Calculated properties

Calculations on PdTa6W (I4/mmm) with r2SCAN yield a density of states within about 0.2 eV of the Fermi level of 0.540 states/eV per atom, a shear modulus (Hill average) of 84.33 GPa, a Young's modulus (Hill average) of 224.6 GPa, an elastic constant C11 of 355.2 GPa, an elastic constant C12 of 154.7 GPa and an elastic constant C13 of 176.9 GPa.
With MS-PBEl, we obtain for AuRuTi4 (P4/mmm) (uniaxial ε_[001] = +3.6%, ε⊥ = 0) a reflectance at 589 nm of 58.50 %, a refractive index at 589 nm of 3.665, an extinction coefficient at 589 nm of 3.683, a refractive index at 193 nm of 1.128 and an extinction coefficient at 193 nm of 2.275.
Calculations on C8H12N4 (P-1) (pressurized to 0.5 GPa) with rVV10 (remark: without LO-TO splitting) yield a top optical phonon of 3077 cm-1.
With r2SCAN+rVV10, we obtain for FeMgMnV (P-43m) (remark: doubtful) a net moment of 1.02 μB/atom.
Calculations on Pb4Se4SnTe (R3m) with LAK yield a mean electron mass of 0.16 m_e.
Measurements on YNbO4 (C2/c) at ambient pressure find an optical gap of 4.3 eV (luminescence excitation spectrum). With mTASK, we obtain for scheelite yttrium niobate (pressurized to 8 GPa) a calculated band gap of 5.09 eV.
Calculations on a freestanding sheet of GST124 (uniaxial strain of +1% parallel to the shortest primitive vector) with r2SCAN (remark: doubtful) yield an ionization energy of 5.16 eV.
Calculations on VPdAu (Pmmm) (+2% uniaxial strain along [001], other dimensions held) with LDA yield a density of states within about 0.2 eV of the Fermi level of 0.823 states/eV per atom.